{"compound": "strontium dithionate (SrS₂O₆)", "system": "atomically thin sheet", "method": "HISS", "electron affinity [eV]": 1.72}
{"compound": "Sc₂CoAs", "space_group": "Amm2", "system": "(110)-oriented surface, 7.8 Å thick film", "method": "DFT (r2SCAN)", "electron affinity [eV]": 3.70}
{"compound": "MgZn₄Se₄Te", "space_group": "Imm2", "system": "(010)-oriented surface, 4.1 Å thick film", "method": "HSE12", "electron affinity [eV]": 2.94}
{"compound": "CrSnO₄", "space_group": "I-4m2", "system": "(100)-oriented surface, 3.8 Å thick film", "method": "hybrid DFT (HSE06)", "electron affinity [eV]": 5.51}